Compound; Case; Functional; Result
neutral complex [Si(C2H4NO2)(OH)3] in water; "trigonal bipyramidal, singlet, ligand bound by 1 O on N and 1 carbonyl O, protonated at amide N; ligand, in any protonation state: acetohydroxamate"; ωB97M-V/SMD//B3LYP-D4 with no outer waters; "intrinsic atomic orbital charge on Si 1.88 e; intrinsic atomic orbital charge on the acetohydroxamate ligand -0.32 e; mean intrinsic atomic orbital charge per hydroxide ligand -0.52 e; intrinsic atomic orbital charge on the most positive H 0.412 e"
aqueous [Si(C3H4O3)(OH)3]⁻; "trigonal bipyramidal, singlet, ligand bound by 1 alcohol O and 1 carboxyl O; ligand, in any protonation state: L-lactate"; ωB97M-V/SMD//B3LYP-D4 with no outer waters; "intrinsic atomic orbital charge on Si 1.87 e; intrinsic atomic orbital charge on the L-lactate ligand -1.25 e; mean intrinsic atomic orbital charge per hydroxide ligand -0.54 e; intrinsic atomic orbital charge on the most positive H 0.404 e"
[Si(C4H4O5)(OH)3]- in aqueous media; "trigonal bipyramidal, singlet, ligand bound by 1 alcohol O and 1 carboxyl O, protonated at carboxyl O; ligand, in any protonation state: L-malate"; ωB97M-V/SMD//B3LYP-D4 with no outer waters; "intrinsic atomic orbital charge on Si 1.87 e; intrinsic atomic orbital charge on the L-malate ligand -1.24 e; mean intrinsic atomic orbital charge per hydroxide ligand -0.54 e; intrinsic atomic orbital charge on the most positive H 0.429 e"
[Si(C6H5O7)(OH)3]2- (solvent: water); "trigonal bipyramidal, singlet, ligand bound by 1 alcohol O and 1 carboxyl O, protonated at carboxyl O; ligand, in any protonation state: citrate"; ωB97M-V/SMD//B3LYP-D4 with no outer waters; "intrinsic atomic orbital charge on Si 1.87 e; intrinsic atomic orbital charge on the citrate ligand -2.24 e; mean intrinsic atomic orbital charge per hydroxide ligand -0.54 e; intrinsic atomic orbital charge on the most positive H 0.406 e"
[Si(C2H3NO2)(OH)3]- in aqueous media; "trigonal bipyramidal, singlet, ligand bound by 1 O on N and 1 carbonyl O; ligand, in any protonation state: acetohydroxamate"; ωB97M-V/SMD//B3LYP-D4 with no outer waters; "intrinsic atomic orbital charge on Si 1.84 e; intrinsic atomic orbital charge on the acetohydroxamate ligand -1.19 e; mean intrinsic atomic orbital charge per hydroxide ligand -0.55 e; intrinsic atomic orbital charge on the most positive H 0.401 e"
[SiO2(OH)2]2- (solvent: water); tetrahedral, spin multiplicity 1; ωB97M-V/SMD//B3LYP-D4 with no outer waters; "intrinsic atomic orbital charge on Si 1.77 e; mean intrinsic atomic orbital charge per hydroxide ligand -0.59 e; mean intrinsic atomic orbital charge per oxo ligand -1.3 e; intrinsic atomic orbital charge on the most positive H 0.391 e"
aqueous [Si(C2H4NO2)2(OH)4]²⁻; "octahedral, singlet, ligand bound by 2 amine N; ligand, in any protonation state: glycinate"; ωB97M-V/SMD//B3LYP-D4 with no outer waters; "intrinsic atomic orbital charge on Si 1.78 e; mean intrinsic atomic orbital charge per glycinate ligand -0.73 e; mean intrinsic atomic orbital charge per hydroxide ligand -0.58 e; intrinsic atomic orbital charge on the most positive H 0.383 e"